Calculated properties

When Cd2P2O7 (P-1) is calculated with HSE06, the net moment is 0.00 μB/atom. We ran r2SCAN+U on Y2Mn2O7 (Fd-3m) and found that its shear modulus is 121 GPa and its Young's modulus is 303 GPa. When ScGa3N4 (Cm) is calculated with HSE06, the energy of formation is -0.80 eV/atom. When orthorhombic SnGaCa$_{2}$ (No. 38) is calculated with Ziman's formula (on r2SCAN's electron-phonon coupling, with PBEsol's spin-orbit correction), the rise of the phonon-limited resistivity with temperature at 300 K in r2SCAN, with any correction for spin-orbit coupling is 0.352 % per K. When Mg16CdAl12 (I-43m) is calculated with r2SCAN, the phonon-limited resistivity at 300 K along the best direction in r2SCAN, with any correction for spin-orbit coupling is 16.01 μΩ cm. When CaZn2N2 (P-3m1) is calculated with G₀W₀@r2SCAN (with r2SCAN's spin-orbit coupling added), the calculated least direct gap by G0W0 with spin-orbit coupling is 1.97 eV and the calculated excess of the least direct gap over the band gap by G0W0 with spin-orbit coupling is 0.00 eV. When rhombohedral Bi$_{3}$SbTe$_{6}$ (No. 166) is calculated with AMSET without the carriers' screening of phonons (r2SCAN's bands fitted to HSE06's, with spin-orbit coupling), the Seebeck coefficient with 10¹⁹ electrons per cm³ at 900 K by AMSET is -68 μV/K, the rate at which polar phonons scatter electrons in the pure crystal at 900 K is 84.0 per ps and the share of polar phonons in the pure crystal's scattering of electrons at 900 K is 88 %. We ran r2SCAN+U on α-BaTiP$_{2}$O$_{8}$ and found that its net moment is 0.00 μB/atom.